{"compound": "monoclinic Al2SiTe6", "space_group": "No. 15", "method": "r²SCAN+rVV10", "valence-band separation Ev1 − Ev2 [eV]": 0.01}
{"compound": "cubic Sc2RhAl", "space_group": "No. 216", "method": "r2SCAN", "valence-band separation Ev1 − Ev2 [eV]": 0.00}
{"compound": "trigonal BiCdInCl6", "space_group": "No. 163", "method": "r²SCAN+rVV10", "valence-band separation Ev1 − Ev2 [eV]": 0.37}
{"compound": "Li4BaB2N4", "space_group": "P-1", "method": "r2SCAN", "valence-band separation Ev1 − Ev2 [eV]": 0.19}
{"compound": "tetragonal Sr2SeO5", "space_group": "No. 107", "method": "r2SCAN", "valence-band separation Ev1 − Ev2 [eV]": 0.56}
{"compound": "cubic Rb2LiScCl6", "space_group": "No. 225", "method": "r²SCAN+rVV10", "valence-band separation Ev1 − Ev2 [eV]": 0.00}
{"compound": "triclinic C10H8Cl3N3OS", "space_group": "No. 2", "method": "r²SCAN+rVV10", "valence-band separation Ev1 − Ev2 [eV]": 0.06}
{"compound": "triclinic C13H19NO3", "space_group": "No. 2", "method": "r²SCAN+rVV10", "valence-band separation Ev1 − Ev2 [eV]": 0.02}
{"compound": "orthorhombic Rb2NaAgSe2", "space_group": "No. 72", "method": "r²SCAN+rVV10", "valence-band separation Ev1 − Ev2 [eV]": 0.01}
{"compound": "trigonal Sr6N3I2Cl", "space_group": "No. 164", "method": "r²SCAN+rVV10", "valence-band separation Ev1 − Ev2 [eV]": 0.00}
{"compound": "triclinic C12H11BrN2O2S", "space_group": "No. 2", "method": "r²SCAN+rVV10", "valence-band separation Ev1 − Ev2 [eV]": 0.04}
{"compound": "C18H14N2", "space_group": "Pc", "method": "r²SCAN+rVV10", "valence-band separation Ev1 − Ev2 [eV]": 0.02}
{"compound": "monoclinic Ac2MgZrO6", "space_group": "No. 14", "method": "r2SCAN", "valence-band separation Ev1 − Ev2 [eV]": 0.00}
{"compound": "Ba4SbAsO", "space_group": "I4mm", "method": "r²SCAN+rVV10", "valence-band separation Ev1 − Ev2 [eV]": 0.00}
{"compound": "BeSnP2", "space_group": "I-42d", "method": "r2SCAN", "valence-band separation Ev1 − Ev2 [eV]": 0.00}
{"compound": "monoclinic ZrMoO5", "space_group": "No. 15", "method": "r2SCAN", "valence-band separation Ev1 − Ev2 [eV]": 0.42}
{"compound": "orthorhombic LiCaVO4", "space_group": "No. 63", "method": "r2SCAN", "valence-band separation Ev1 − Ev2 [eV]": 0.00}
{"compound": "K2Mg2TeO6", "space_group": "C2/m", "method": "r2SCAN", "valence-band separation Ev1 − Ev2 [eV]": 0.15}
{"compound": "Rb2MgSnCl6", "space_group": "Fm-3m", "method": "r²SCAN+rVV10", "valence-band separation Ev1 − Ev2 [eV]": 1.40}
{"compound": "cubic Fr2LaInBr6", "space_group": "No. 225", "method": "r²SCAN+rVV10", "valence-band separation Ev1 − Ev2 [eV]": 2.07}
{"compound": "filled skutterudite CeFe4P12", "space_group": "No. 204", "method": "r2SCAN", "valence-band separation Ev1 − Ev2 [eV]": 0.04}
{"compound": "monoclinic KLiScBr5", "space_group": "No. 15", "method": "r²SCAN+rVV10", "valence-band separation Ev1 − Ev2 [eV]": 0.00}
{"compound": "NaInTe", "space_group": "Cmcm", "method": "r²SCAN+rVV10", "valence-band separation Ev1 − Ev2 [eV]": 1.43}
{"compound": "monoclinic CsKZnSn", "space_group": "No. 11", "method": "r2SCAN", "valence-band separation Ev1 − Ev2 [eV]": 0.76}